Within r²SCAN+D4, the (010) In2GaSb2As surface [Cm] (film 9.0 angstroms in thickness) is found to have a conduction band minimum below the vacuum level of 3.85 eV.